First-principles data

According to r2SCAN+D3(BJ), InB2N3 (R32) has a ρ of 3.528 g/cm³, an average nearest-neighbor distance ⟨dNN⟩ of 1.564 Å, a lattice parameter a of 4.425 Å and an average nearest-neighbor distance at the 3-coordinate In site of 2.145 Å. At the DFT (PBEsol) level, the yttrium scandium gallium nitride YSc2Ga2N5 (R-3m) shows a ρ of 5.837 g/cm³, an average nearest-neighbor distance ⟨dNN⟩ of 2.208 Å, a lattice parameter a of 3.184 Å, a c-axis length of 37.75 Å and an average nearest-neighbor distance at the 6-coordinate Ga site of 2.179 Å. At the DFT (PBEsol) level, CdMg3Te4 (P-4m2) shows a ρ of 4.298 g/cm³, an average nearest-neighbor distance ⟨dNN⟩ of 2.790 Å, a lattice parameter a of 4.571 Å, a c-axis length of 12.87 Å and an average nearest-neighbor distance at the 4-coordinate Mg site of 2.789 Å. At the DFT (PBEsol) level, the zinc selenide ZnSe (P6222) shows a ρ of 5.936 g/cm³, an average nearest-neighbor distance ⟨dNN⟩ of 2.477 Å, a lattice parameter a of 3.947 Å, a c-axis length of 8.978 Å and an average nearest-neighbor distance at the 4-coordinate Se site of 2.477 Å. Experiment gives ZnSe (F-43m) a density of 5.26 g/cm³ (300 K). At the DFT (PBE) level, CdInAlO4 (R3m) shows a ρ of 5.940 g/cm³, an average nearest-neighbor distance ⟨dNN⟩ of 2.018 Å, a lattice parameter a of 3.362 Å, a c-axis length of 27.27 Å and an average nearest-neighbor distance at the 4-coordinate Cd site of 2.182 Å. According to DFT (PBEsol), intermetallic NiW3 (Fm-3m) has a ρ of 17.41 g/cm³, an average nearest-neighbor distance ⟨dNN⟩ of 2.664 Å, a lattice parameter a of 6.151 Å and an average nearest-neighbor distance at the 8-coordinate Ni site of 2.664 Å. According to DFT (PBEsol), ordered CuCrP0.5As0.5 (P4mm) has a ρ of 7.322 g/cm³, an average nearest-neighbor distance ⟨dNN⟩ of 2.373 Å, a lattice parameter a of 3.470 Å, a c-axis length of 6.347 Å and a mean distance between the Cr site and its first-shell neighbors of 2.710 Å. According to DFT (PBEsol), Ti (Im-3m) has a ρ of 4.836 g/cm³, an average nearest-neighbor distance ⟨dNN⟩ of 2.774 Å, a lattice parameter a of 3.203 Å and a min. NN distance for Ti of 2.774 Å. Measurements on it find a density of 4.35 g/cm³ (β, high-temperature phase, first solid formed on freezing) and a = 3.32 Å (BCC, above 882 C). At the DFT (PBE) level, the gallium tantalum carbide GaTaC2 (R3m) shows a ρ of 8.221 g/cm³, an average nearest-neighbor distance ⟨dNN⟩ of 2.033 Å, a lattice parameter a of 3.441 Å, a c-axis length of 16.23 Å and an average nearest-neighbor distance at the 4-coordinate Ta site of 2.063 Å. At the DFT (PBE) level, CuPt-ordered Ga0.5Al0.5As shows a ρ of 4.328 g/cm³, an average nearest-neighbor distance ⟨dNN⟩ of 2.484 Å, a lattice parameter a of 4.060 Å, a c-axis length of 19.88 Å and an average nearest-neighbor distance at the 4-coordinate As site of 2.486 Å. According to DFT (PBEsol), Ga7AlN3As5 (Cm) has a ρ of 5.388 g/cm³, an average nearest-neighbor distance ⟨dNN⟩ of 2.128 Å, a lattice parameter a of 12.30 Å, a b-axis length of 3.678 Å, a c-axis length of 12.90 Å and a ∠(a, c) of the conventional cell of 100.3 °. According to DFT (PBEsol), ordered Mg0.25Cd0.75SnO2 (P3m1) has a ρ of 6.204 g/cm³, an average nearest-neighbor distance ⟨dNN⟩ of 2.096 Å, a lattice parameter a of 7.360 Å, a c-axis length of 5.502 Å and an average nearest-neighbor distance at the 4-coordinate Sn site of 2.232 Å. According to DFT (PBEsol), TiMoPt3Co3 (P-4m2) has a ρ of 14.33 g/cm³, an average nearest-neighbor distance ⟨dNN⟩ of 2.607 Å, a lattice parameter a of 3.737 Å, a c-axis length of 7.518 Å and an average nearest-neighbor distance at the 12-coordinate Pt site of 2.653 Å. At the DFT-LDA level, BaPbTi2O6 (P4/mmm) shows a ρ of 7.386 g/cm³, an average nearest-neighbor distance ⟨dNN⟩ of 2.114 Å, a lattice parameter a of 3.923 Å, a c-axis length of 7.832 Å and an average nearest-neighbor distance at the 6-coordinate Ti site of 1.960 Å. At the DFT (PBE) level, Na4PNI2 (P3m1) shows a ρ of 3.012 g/cm³, an average nearest-neighbor distance ⟨dNN⟩ of 2.681 Å, a lattice parameter a of 4.341 Å, a c-axis length of 13.20 Å and an average nearest-neighbor distance at the 6-coordinate I site of 3.225 Å. According to DFT (PBEsol), anti-La2O3-type Mg3Sb2 has a ρ of 4.102 g/cm³, an average nearest-neighbor distance ⟨dNN⟩ of 2.869 Å, a lattice parameter a of 4.544 Å, a c-axis length of 7.162 Å and an average nearest-neighbor distance at the 7-coordinate Sb site of 2.944 Å. When Mg3Sb2 (P-3m1) is measured, the density is 4.09 g/cm³ and a = 4.582, c = 7.243 Å (α, La2O3 type). According to DFT (PBE), Nb4TiCN4 (R3m) has a ρ of 7.576 g/cm³, an average nearest-neighbor distance ⟨dNN⟩ of 2.181 Å, a lattice parameter a of 3.105 Å, a c-axis length of 38.39 Å and an average nearest-neighbor distance at the 6-coordinate Ti site of 2.149 Å. At the DFT (PBEsol) level, ordered Ta0.5Nb0.5N (Amm2) (Amm2-ordered, unlike-pair fraction 42%) shows a ρ of 11.77 g/cm³, an average nearest-neighbor distance ⟨dNN⟩ of 2.210 Å, a lattice parameter a of 5.731 Å, a b-axis length of 2.930 Å and a c-axis length of 15.22 Å. At the rVV10 level, ordered MnGeSeTe0.5S0.5 (Pm) (remark: not the ground state) shows a ρ of 5.141 g/cm³, an average nearest-neighbor distance ⟨dNN⟩ of 2.638 Å, a lattice parameter a of 4.030 Å, a b-axis length of 3.952 Å, a c-axis length of 11.62 Å and a ∠(a, c) of the conventional cell of 91.01 °. At the DFT (PBEsol) level, cubic K2SnBr6 (Fm-3m) (-0.75% biaxial strain in the (001) plane) shows a ρ of 3.887 g/cm³, an average nearest-neighbor distance ⟨dNN⟩ of 2.849 Å, a d_min(Sn–first shell) of 2.607 Å, a longest center-to-vertex distance in the Sn coordination polyhedron of 2.615 Å and a perpendicular strain ε⊥ along the (001) normal of 0.823 %. Experiment gives unstrained K2SnBr6 (phase not stated) a density of 3.783 g/cm³. At the DFT (PBEsol) level, TiCrC2 (P4/mmm) (remark: doubtful) shows a ρ of 5.731 g/cm³, an average nearest-neighbor distance ⟨dNN⟩ of 2.069 Å, a lattice parameter a of 2.945 Å, a c-axis length of 4.137 Å and an average nearest-neighbor distance at the 6-coordinate Cr site of 2.078 Å. According to DFT (PBE), the titanium vanadium carbide TiVC (P3m1) has a ρ of 5.142 g/cm³, an average nearest-neighbor distance ⟨dNN⟩ of 2.062 Å, a lattice parameter a of 2.962 Å, a c-axis length of 4.710 Å and an average nearest-neighbor distance at the 3-coordinate Ti site of 2.120 Å. According to DFT (PBE), the silver iodide AgI (F-43m) (+3% (001) biaxial strain) has a ρ of 5.300 g/cm³, an average nearest-neighbor distance ⟨dNN⟩ of 2.884 Å, a d_min(I–first shell) of 2.884 Å, a longest center-to-vertex distance in the I coordination polyhedron of 2.884 Å and a perpendicular strain ε⊥ along the (001) normal of -4.752 %. In experiments on unstrained AgI (miersite, F-43m), the density is 5.67 g/cm³ (calculated from X-ray cell). According to DFT-LDA, the chromium telluride Cr3Te (Fm-3m) has a ρ of 9.178 g/cm³, an average nearest-neighbor distance ⟨dNN⟩ of 2.554 Å, a lattice parameter a of 5.899 Å and an average nearest-neighbor distance at the 8-coordinate Cr site of 2.554 Å.